With HSE06 on r2SCAN geometries, we obtain for an In atom (bonded to 5 O; 3.96 Å from the defect) at an O vacancy (charge 0; the missing O was bonded to 2 In and 1 Zn; nearest metals Zn at 1.6 Å, In at 1.9 Å, In at 2.5 Å, Ga at 3.0 Å and Ga at 3.5 Å) in InGaZnO4 in a low-density amorphous state at 4.75 g/cm³ (remark: such values missed their lab check, which had only other elements; a learned potential made the glass) a quadrupole coupling C_Q of ¹¹⁵In of 139 MHz. With HSE06 on r2SCAN geometries, we obtain for an In atom (bonded to 6 O at 2.10 to 2.52 Å) in amorphous oxide with a metal composition of In:Ga:Zn = 5:1:3 (melt-quench model no. 1, without defects) (remark: such values missed their lab check, which had only other elements; a learned potential made the glass) a quadrupole coupling C_Q of ¹¹⁵In of 271 MHz. Calculations on an In atom (bonded to 5 O; to 6 O without the defect; 2.41 Å from the defect) at an O vacancy (charge +2; the missing O was bonded to 4 In; nearest metals In at 2.2 Å, In at 2.4 Å, In at 2.4 Å, In at 2.7 Å and In at 4.0 Å) in am-In2O3 with LAK on r2SCAN geometries (remark: such values missed their lab check, which had only other elements; a learned potential made the glass; the sign means little, as η is near 1) yield a quadrupole coupling C_Q of ¹¹⁵In of -195 MHz.